Task: estimate the r²SCAN+rVV10 result for a 4-atom Pd cluster on bare NiAl(110) (lowest heaped or upright form).
Answer: shortest Pd-Pd distance within the cluster 2.60 Å, shortest distance to a surface Al atom 2.40 Å, net Bader charge on the cluster -2.36 e, net Hirshfeld spin moment on the cluster 0.0 μB and adhesion energy against the free cluster frozen in this shape (positive if bound) 8.59 eV

Task: estimate the r²SCAN+rVV10 result for a 2-atom Pd cluster on monolayer 1T-PtSe2 (lowest flat-lying form).
Answer: shortest Pd-Pd distance within the cluster 2.81 Å, shortest distance to a surface Se atom 2.40 Å, net Bader charge on the cluster 0.16 e, net Hirshfeld spin moment on the cluster 0.0 μB and adhesion energy against the free cluster frozen in this shape (positive if bound) 4.45 eV